Computed values

[r2SCAN+rVV10] orthorhombic SrCu2Se6 (space group #58): width of the hyperbolic energy window = 0.53 eV, chroma √(a*² + b*²) = 5, CIELAB lightness = 58, a* (redness/greenness) = 5, CIE b* = -1, lowest of the three principal plasma energies = 0.66 eV
[r2SCAN] tetragonal Al8Si (space group #139): width of the hyperbolic energy window = 0.00 eV, chroma √(a*² + b*²) = 1, CIELAB lightness = 95, a* (redness/greenness) = 0.00, CIE b* = -1, lowest of the three principal plasma energies = 10.83 eV
[r2SCAN] Ti6Ta5NbN14 (space group P1): width of the hyperbolic energy window = 0.00 eV, chroma √(a*² + b*²) = 27, CIELAB lightness = 83, a* (redness/greenness) = -2, CIE b* = 27, lowest of the three principal plasma energies = 1.61 eV
[r2SCAN] tetragonal LiGa3 (space group #136): width of the hyperbolic energy window = 0.00 eV, chroma √(a*² + b*²) = 1, CIELAB lightness = 92, a* (redness/greenness) = 1, CIE b* = 1, lowest of the three principal plasma energies = 6.52 eV
[r2SCAN] tetragonal Pb5Po2Te2 (space group #129): width of the hyperbolic energy window = 0.00 eV, chroma √(a*² + b*²) = 1, CIELAB lightness = 88, a* (redness/greenness) = -1, CIE b* = -1, lowest of the three principal plasma energies = 1.74 eV
[r2SCAN] Hf5BN4 (space group I4/m): width of the hyperbolic energy window = 0.00 eV, chroma √(a*² + b*²) = 28, CIELAB lightness = 70, a* (redness/greenness) = 17, CIE b* = 21, lowest of the three principal plasma energies = 5.74 eV
[r2SCAN] rhombohedral Ti4CN3 (space group #166): width of the hyperbolic energy window = 0.00 eV, chroma √(a*² + b*²) = 13, CIELAB lightness = 61, a* (redness/greenness) = 13, CIE b* = 3, lowest of the three principal plasma energies = 5.56 eV
[r2SCAN] RuAl6Ge2 (space group P-62m): width of the hyperbolic energy window = 0.00 eV, chroma √(a*² + b*²) = 5, CIELAB lightness = 81, a* (redness/greenness) = 2, CIE b* = -5, lowest of the three principal plasma energies = 4.22 eV
[r2SCAN] hexagonal WAlC2 (space group #194): width of the hyperbolic energy window = 0.00 eV, chroma √(a*² + b*²) = 7, CIELAB lightness = 57, a* (redness/greenness) = 4, CIE b* = -6, lowest of the three principal plasma energies = 4.23 eV
[r2SCAN] L12 Fe3Ga (space group Pm-3m): width of the hyperbolic energy window = 0.00 eV, chroma √(a*² + b*²) = 8, CIELAB lightness = 85, a* (redness/greenness) = 2, CIE b* = 8, lowest of the three principal plasma energies = 3.69 eV
[r2SCAN] ScTaN2 (space group P63/mmc): width of the hyperbolic energy window = 0.00 eV, chroma √(a*² + b*²) = 5, CIELAB lightness = 76, a* (redness/greenness) = 1, CIE b* = -5, fraction of incident solar radiation absorbed by a flat surface = 54 %
[r2SCAN] triclinic Sr21La6O26 (space group #1): width of the hyperbolic energy window = 0.00 eV, chroma √(a*² + b*²) = 13, CIELAB lightness = 37, a* (redness/greenness) = 9, CIE b* = 9, fraction of incident solar radiation absorbed by a flat surface = 71 %
[r2SCAN] rhombohedral Cs2Hg15Cd2 (space group #166): width of the hyperbolic energy window = 0.00 eV, chroma √(a*² + b*²) = 1, CIELAB lightness = 82, a* (redness/greenness) = 0.00, CIE b* = -1, lowest of the three principal plasma energies = 2.20 eV
[r2SCAN] tetragonal ordered LiMg0.5Zn0.5Ti6N8 (space group #123): width of the hyperbolic energy window = 0.00 eV, chroma √(a*² + b*²) = 12, CIELAB lightness = 63, a* (redness/greenness) = -6, CIE b* = -10, lowest of the three principal plasma energies = 4.71 eV
[r2SCAN] cubic Mg4TlPb3 (space group #229): width of the hyperbolic energy window = 0.00 eV, chroma √(a*² + b*²) = 22, CIELAB lightness = 87, a* (redness/greenness) = 22, CIE b* = 6, lowest of the three principal plasma energies = 7.64 eV
[r2SCAN] orthorhombic CuAl3 (space group #63): width of the hyperbolic energy window = 0.00 eV, chroma √(a*² + b*²) = 1, CIELAB lightness = 88, a* (redness/greenness) = 1, CIE b* = 1, lowest of the three principal plasma energies = 5.53 eV